Simulation summary

## orthorhombic Cu1 Li2 Nb1 S2 Se2 in Cmm2, No. 35, temperature: 300
DFT-r2SCAN results
κL along the highest-κ direction at 300 K (r2SCAN, BTE): 8.34 W/m-K
r2SCAN-BTE orientationally averaged lattice thermal conductivity at 300 K in the isotopically pure limit: 4.46 W/m-K
4-phonon to total scattering rate ratio for heat-carrying modes (phonon BTE, r2SCAN, 300 K): 22.6 %
phonon mean-free-path at a normalised accumulated thermal conductivity of 0.5 at 300 K (Peierls–Boltzmann equation, r²SCAN): 60.8 nm
lattice thermal conductivity along the a axis at 300 K from the Boltzmann transport equation with r2SCAN: 2.57 W/m-K
lattice thermal conductivity along the b axis at 300 K (BTE, r2SCAN): 2.32 W/m-K

## trigonal As1 La1 Mn1 O6 in P312, No. 149, temperature: 300
DFT-r2SCAN results
remark: without scattering by spins
κL along the highest-κ direction at 300 K (r2SCAN, BTE): 10.87 W/m-K
r2SCAN-BTE orientationally averaged lattice thermal conductivity at 300 K in the isotopically pure limit: 9.80 W/m-K
lattice thermal conductivity along the a axis at 300 K from the Boltzmann transport equation with r2SCAN: 10.87 W/m-K
lattice thermal conductivity along the b axis at 300 K (BTE, r2SCAN): 10.87 W/m-K
lattice contribution to the c-axis thermal conductivity at 300 K from Boltzmann transport theory at the r2SCAN level: 7.64 W/m-K

## CsNa2Sn3Sb3 in P3m1, temperature: 300
r2SCAN+rVV10 results
κL along the highest-κ direction at 300 K (r2SCAN, BTE): 1.21 W/m-K
r2SCAN-BTE orientationally averaged lattice thermal conductivity at 300 K in the isotopically pure limit: 1.00 W/m-K
4-phonon to total scattering rate ratio for heat-carrying modes (phonon BTE, r2SCAN, 300 K): 14.5 %
phonon mean-free-path at a normalised accumulated thermal conductivity of 0.5 at 300 K (Peierls–Boltzmann equation, r²SCAN): 13.0 nm
lattice thermal conductivity along the a axis at 300 K from the Boltzmann transport equation with r2SCAN: 1.21 W/m-K
lattice thermal conductivity along the b axis at 300 K (BTE, r2SCAN): 1.21 W/m-K

## orthorhombic Ga2 Ge1 N4 Zn1 in Cmc21, No. 36, temperature: 300
DFT-r2SCAN results
κL along the highest-κ direction at 300 K (r2SCAN, BTE): 101.93 W/m-K
r2SCAN-BTE orientationally averaged lattice thermal conductivity at 300 K in the isotopically pure limit: 100.79 W/m-K
4-phonon to total scattering rate ratio for heat-carrying modes (phonon BTE, r2SCAN, 300 K): 3.6 %
phonon mean-free-path at a normalised accumulated thermal conductivity of 0.5 at 300 K (Peierls–Boltzmann equation, r²SCAN): 528.3 nm
lattice thermal conductivity along the a axis at 300 K from the Boltzmann transport equation with r2SCAN: 89.03 W/m-K
lattice thermal conductivity along the b axis at 300 K (BTE, r2SCAN): 83.36 W/m-K

## trigonal Ag2 O4 Rh1 Tl1 in P-31m, No. 162, temperature: 300, grain: 50
DFT-r2SCAN results
κL along the highest-κ direction at 300 K (r2SCAN, BTE): 6.03 W/m-K
r2SCAN-BTE orientationally averaged lattice thermal conductivity at 300 K in the isotopically pure limit: 5.45 W/m-K
4-phonon to total scattering rate ratio for heat-carrying modes (phonon BTE, r2SCAN, 300 K): 22.6 %
phonon mean-free-path at a normalised accumulated thermal conductivity of 0.5 at 300 K (Peierls–Boltzmann equation, r²SCAN): 40.9 nm
lattice thermal conductivity along the a axis at 300 K from the Boltzmann transport equation with r2SCAN: 6.03 W/m-K
lattice thermal conductivity along the b axis at 300 K (BTE, r2SCAN): 6.03 W/m-K

## Cs2PbGe in P-42c
DFT-r2SCAN results
κL along the highest-κ direction at 300 K (r2SCAN, BTE): 0.20 W/m-K

## YOsBeB in Pna21, temperature: 300
DFT-r2SCAN results
κL along the highest-κ direction at 300 K (r2SCAN, BTE): 18.36 W/m-K
r2SCAN-BTE orientationally averaged lattice thermal conductivity at 300 K in the isotopically pure limit: 17.18 W/m-K
4-phonon to total scattering rate ratio for heat-carrying modes (phonon BTE, r2SCAN, 300 K): 6.0 %
phonon mean-free-path at a normalised accumulated thermal conductivity of 0.5 at 300 K (Peierls–Boltzmann equation, r²SCAN): 84.4 nm
lattice thermal conductivity along the a axis at 300 K from the Boltzmann transport equation with r2SCAN: 18.36 W/m-K
lattice thermal conductivity along the b axis at 300 K (BTE, r2SCAN): 14.87 W/m-K

## monoclinic Cd1 Rb1 Se3 Tl1 in C2, No. 5
r2SCAN+rVV10 results
κL along the highest-κ direction at 300 K (r2SCAN, BTE): 0.41 W/m-K

## triclinic Cu1 In4 Se6 in P1, No. 1, temperature: 300
DFT-r2SCAN results
κL along the highest-κ direction at 300 K (r2SCAN, BTE): 0.87 W/m-K
r2SCAN-BTE orientationally averaged lattice thermal conductivity at 300 K in the isotopically pure limit: 0.78 W/m-K
4-phonon to total scattering rate ratio for heat-carrying modes (phonon BTE, r2SCAN, 300 K): 15.6 %
phonon mean-free-path at a normalised accumulated thermal conductivity of 0.5 at 300 K (Peierls–Boltzmann equation, r²SCAN): 78.7 nm
lattice thermal conductivity along the a axis at 300 K from the Boltzmann transport equation with r2SCAN: 0.79 W/m-K
lattice thermal conductivity along the b axis at 300 K (BTE, r2SCAN): 0.86 W/m-K

## Te5S in C2, temperature: 300
r2SCAN+rVV10 results
κL along the highest-κ direction at 300 K (r2SCAN, BTE): 1.81 W/m-K
r2SCAN-BTE orientationally averaged lattice thermal conductivity at 300 K in the isotopically pure limit: 1.30 W/m-K
4-phonon to total scattering rate ratio for heat-carrying modes (phonon BTE, r2SCAN, 300 K): 7.7 %
phonon mean-free-path at a normalised accumulated thermal conductivity of 0.5 at 300 K (Peierls–Boltzmann equation, r²SCAN): 21.5 nm
lattice thermal conductivity along the a axis at 300 K from the Boltzmann transport equation with r2SCAN: 1.22 W/m-K
lattice thermal conductivity along the b axis at 300 K (BTE, r2SCAN): 0.84 W/m-K

## Heusler Ru2TiSn, temperature: 300
r2SCAN+rVV10 results
κL along the highest-κ direction at 300 K (r2SCAN, BTE): 21.08 W/m-K
r2SCAN-BTE orientationally averaged lattice thermal conductivity at 300 K in the isotopically pure limit: 26.09 W/m-K
4-phonon to total scattering rate ratio for heat-carrying modes (phonon BTE, r2SCAN, 300 K): 4.7 %
phonon mean-free-path at a normalised accumulated thermal conductivity of 0.5 at 300 K (Peierls–Boltzmann equation, r²SCAN): 34.0 nm
lattice thermal conductivity along the a axis at 300 K from the Boltzmann transport equation with r2SCAN: 21.08 W/m-K
lattice thermal conductivity along the b axis at 300 K (BTE, r2SCAN): 21.08 W/m-K

## rhombohedral Ge1 Sn1 Te2 in R3m, No. 160, temperature: 300
r2SCAN+rVV10 results
κL along the highest-κ direction at 300 K (r2SCAN, BTE): 1.96 W/m-K
r2SCAN-BTE orientationally averaged lattice thermal conductivity at 300 K in the isotopically pure limit: 1.79 W/m-K
4-phonon to total scattering rate ratio for heat-carrying modes (phonon BTE, r2SCAN, 300 K): 17.0 %
phonon mean-free-path at a normalised accumulated thermal conductivity of 0.5 at 300 K (Peierls–Boltzmann equation, r²SCAN): 7.1 nm
lattice thermal conductivity along the a axis at 300 K from the Boltzmann transport equation with r2SCAN: 1.96 W/m-K
lattice thermal conductivity along the b axis at 300 K (BTE, r2SCAN): 1.96 W/m-K

## dehydroxylated pyrophyllite (Al2Si4O11) in P-1
r2SCAN+D4 results
κL along the highest-κ direction at 300 K (r2SCAN, BTE): 12.63 W/m-K

## tetragonal Hg1 Sn1 Te4 Zn1 in P-421m, No. 113, temperature: 300
r2SCAN+rVV10 results
κL along the highest-κ direction at 300 K (r2SCAN, BTE): 1.16 W/m-K
r2SCAN-BTE orientationally averaged lattice thermal conductivity at 300 K in the isotopically pure limit: 1.10 W/m-K
4-phonon to total scattering rate ratio for heat-carrying modes (phonon BTE, r2SCAN, 300 K): 18.6 %
phonon mean-free-path at a normalised accumulated thermal conductivity of 0.5 at 300 K (Peierls–Boltzmann equation, r²SCAN): 38.7 nm
lattice thermal conductivity along the a axis at 300 K from the Boltzmann transport equation with r2SCAN: 1.16 W/m-K
lattice thermal conductivity along the b axis at 300 K (BTE, r2SCAN): 1.16 W/m-K

## Ga3Al5O12 in Pm, temperature: 300
DFT-r2SCAN results
κL along the highest-κ direction at 300 K (r2SCAN, BTE): 32.01 W/m-K
r2SCAN-BTE orientationally averaged lattice thermal conductivity at 300 K in the isotopically pure limit: 21.77 W/m-K
4-phonon to total scattering rate ratio for heat-carrying modes (phonon BTE, r2SCAN, 300 K): 2.9 %
phonon mean-free-path at a normalised accumulated thermal conductivity of 0.5 at 300 K (Peierls–Boltzmann equation, r²SCAN): 70.8 nm
lattice thermal conductivity along the a axis at 300 K from the Boltzmann transport equation with r2SCAN: 13.77 W/m-K
lattice thermal conductivity along the b axis at 300 K (BTE, r2SCAN): 32.01 W/m-K

## ZnSi2S in R3m, temperature: 300, grain: 20
DFT-r2SCAN results
κL along the highest-κ direction at 300 K (r2SCAN, BTE): 21.08 W/m-K
r2SCAN-BTE orientationally averaged lattice thermal conductivity at 300 K in the isotopically pure limit: 20.73 W/m-K
4-phonon to total scattering rate ratio for heat-carrying modes (phonon BTE, r2SCAN, 300 K): 8.2 %
phonon mean-free-path at a normalised accumulated thermal conductivity of 0.5 at 300 K (Peierls–Boltzmann equation, r²SCAN): 91.7 nm
lattice thermal conductivity along the a axis at 300 K from the Boltzmann transport equation with r2SCAN: 21.08 W/m-K
lattice thermal conductivity along the b axis at 300 K (BTE, r2SCAN): 21.08 W/m-K

## monoclinic O4 Sb1 Sc1 in P2/c, No. 13, temperature: 300
DFT-r2SCAN results
κL along the highest-κ direction at 300 K (r2SCAN, BTE): 18.05 W/m-K
r2SCAN-BTE orientationally averaged lattice thermal conductivity at 300 K in the isotopically pure limit: 15.93 W/m-K
4-phonon to total scattering rate ratio for heat-carrying modes (phonon BTE, r2SCAN, 300 K): 2.3 %
phonon mean-free-path at a normalised accumulated thermal conductivity of 0.5 at 300 K (Peierls–Boltzmann equation, r²SCAN): 58.7 nm
lattice thermal conductivity along the a axis at 300 K from the Boltzmann transport equation with r2SCAN: 14.99 W/m-K
lattice thermal conductivity along the b axis at 300 K (BTE, r2SCAN): 14.58 W/m-K

## orthorhombic Ba1 Mg1 P2 Sr1 in Cmc21, No. 36
r2SCAN+rVV10 results
κL along the highest-κ direction at 300 K (r2SCAN, BTE): 3.92 W/m-K

## Al2SiTe in I-42d, temperature: 300
DFT-r2SCAN results
κL along the highest-κ direction at 300 K (r2SCAN, BTE): 16.18 W/m-K
r2SCAN-BTE orientationally averaged lattice thermal conductivity at 300 K in the isotopically pure limit: 16.52 W/m-K
4-phonon to total scattering rate ratio for heat-carrying modes (phonon BTE, r2SCAN, 300 K): 8.0 %
phonon mean-free-path at a normalised accumulated thermal conductivity of 0.5 at 300 K (Peierls–Boltzmann equation, r²SCAN): 183.4 nm
lattice thermal conductivity along the a axis at 300 K from the Boltzmann transport equation with r2SCAN: 16.18 W/m-K
lattice thermal conductivity along the b axis at 300 K (BTE, r2SCAN): 16.18 W/m-K

## monoclinic O4 Sm2 in C2/m, No. 12, temperature: 300
DFT-r2SCAN results
κL along the highest-κ direction at 300 K (r2SCAN, BTE): 12.97 W/m-K
r2SCAN-BTE orientationally averaged lattice thermal conductivity at 300 K in the isotopically pure limit: 12.05 W/m-K
4-phonon to total scattering rate ratio for heat-carrying modes (phonon BTE, r2SCAN, 300 K): 4.7 %
phonon mean-free-path at a normalised accumulated thermal conductivity of 0.5 at 300 K (Peierls–Boltzmann equation, r²SCAN): 41.2 nm
lattice thermal conductivity along the a axis at 300 K from the Boltzmann transport equation with r2SCAN: 12.43 W/m-K
lattice thermal conductivity along the b axis at 300 K (BTE, r2SCAN): 12.97 W/m-K

## tetragonal As2 Cu1 S6 Tl1 Zn2 in I-42m, No. 121, temperature: 300
DFT-r2SCAN results
κL along the highest-κ direction at 300 K (r2SCAN, BTE): 0.58 W/m-K
r2SCAN-BTE orientationally averaged lattice thermal conductivity at 300 K in the isotopically pure limit: 0.52 W/m-K
4-phonon to total scattering rate ratio for heat-carrying modes (phonon BTE, r2SCAN, 300 K): 20.2 %
phonon mean-free-path at a normalised accumulated thermal conductivity of 0.5 at 300 K (Peierls–Boltzmann equation, r²SCAN): 2.9 nm
lattice thermal conductivity along the a axis at 300 K from the Boltzmann transport equation with r2SCAN: 0.48 W/m-K
lattice thermal conductivity along the b axis at 300 K (BTE, r2SCAN): 0.48 W/m-K

## zircon-type tantalum orthoborate, temperature: 300
DFT-r2SCAN results
κL along the highest-κ direction at 300 K (r2SCAN, BTE): 51.86 W/m-K
r2SCAN-BTE orientationally averaged lattice thermal conductivity at 300 K in the isotopically pure limit: 46.17 W/m-K
4-phonon to total scattering rate ratio for heat-carrying modes (phonon BTE, r2SCAN, 300 K): 2.5 %
phonon mean-free-path at a normalised accumulated thermal conductivity of 0.5 at 300 K (Peierls–Boltzmann equation, r²SCAN): 185.5 nm
lattice thermal conductivity along the a axis at 300 K from the Boltzmann transport equation with r2SCAN: 43.09 W/m-K
lattice thermal conductivity along the b axis at 300 K (BTE, r2SCAN): 43.09 W/m-K

## Pd5P8S2 in P21/c, temperature: 300
r2SCAN+rVV10 results
κL along the highest-κ direction at 300 K (r2SCAN, BTE): 31.62 W/m-K
r2SCAN-BTE orientationally averaged lattice thermal conductivity at 300 K in the isotopically pure limit: 22.62 W/m-K
4-phonon to total scattering rate ratio for heat-carrying modes (phonon BTE, r2SCAN, 300 K): 6.4 %
phonon mean-free-path at a normalised accumulated thermal conductivity of 0.5 at 300 K (Peierls–Boltzmann equation, r²SCAN): 123.1 nm
lattice thermal conductivity along the a axis at 300 K from the Boltzmann transport equation with r2SCAN: 4.83 W/m-K
lattice thermal conductivity along the b axis at 300 K (BTE, r2SCAN): 28.34 W/m-K

## cubic N4 W1 Zn3 in P-43m, No. 215, temperature: 300
DFT-r2SCAN results
κL along the highest-κ direction at 300 K (r2SCAN, BTE): 41.97 W/m-K
r2SCAN-BTE orientationally averaged lattice thermal conductivity at 300 K in the isotopically pure limit: 48.42 W/m-K
4-phonon to total scattering rate ratio for heat-carrying modes (phonon BTE, r2SCAN, 300 K): 8.4 %
phonon mean-free-path at a normalised accumulated thermal conductivity of 0.5 at 300 K (Peierls–Boltzmann equation, r²SCAN): 157.8 nm
lattice thermal conductivity along the a axis at 300 K from the Boltzmann transport equation with r2SCAN: 41.97 W/m-K
lattice thermal conductivity along the b axis at 300 K (BTE, r2SCAN): 41.97 W/m-K